{"compound": "2D heterostructure Bi2Te2Se/InSe", "method": "r²SCAN+rVV10 with HSE06 band edges", "conduction band offset of the top layer with respect to the bottom layer [eV]": -0.940}
{"compound": "2D heterostructure BiOCl/PtO2", "method": "r²SCAN+rVV10 with HSE06 band edges", "conduction band offset of the top layer with respect to the bottom layer [eV]": 0.177}
{"compound": "WSe2 on MoSi2N4", "method": "r²SCAN+rVV10 with HSE06 band edges", "conduction band offset of the top layer with respect to the bottom layer [eV]": 0.0939}
{"compound": "2D heterostructure SnS2/InSe", "method": "r²SCAN+rVV10 with HSE06 band edges", "conduction band offset of the top layer with respect to the bottom layer [eV]": -0.838}
{"compound": "2D heterostructure PtSSe/In2Se3-tet", "method": "r²SCAN+rVV10 with HSE06 band edges", "conduction band offset of the top layer with respect to the bottom layer [eV]": 0.106}
{"compound": "2D heterostructure PtSTe/HfS3", "method": "r²SCAN+rVV10 with HSE06 band edges", "conduction band offset of the top layer with respect to the bottom layer [eV]": 0.835}
{"compound": "2D heterostructure MoTeSe/WSeTe", "method": "r²SCAN+rVV10 with HSE06 band edges", "conduction band offset of the top layer with respect to the bottom layer [eV]": -0.916}
{"compound": "2D heterostructure ZrSSe/HfSe2", "method": "r²SCAN+rVV10 with HSE06 band edges", "conduction band offset of the top layer with respect to the bottom layer [eV]": -0.189}
{"compound": "2D heterostructure GaS/SnSb2Te4", "method": "r²SCAN+rVV10 with HSE06 band edges", "conduction band offset of the top layer with respect to the bottom layer [eV]": 0.920}
{"compound": "2D heterostructure SnS/BiI3", "method": "r²SCAN+rVV10 with HSE06 band edges", "conduction band offset of the top layer with respect to the bottom layer [eV]": 1.63}
{"compound": "2D heterostructure CdPSe3/In2Se3-tet", "method": "r²SCAN+rVV10 with HSE06 band edges", "conduction band offset of the top layer with respect to the bottom layer [eV]": 0.131}
{"compound": "WTeSe on PtSSe", "method": "r²SCAN+rVV10 with HSE06 band edges", "conduction band offset of the top layer with respect to the bottom layer [eV]": -0.00759}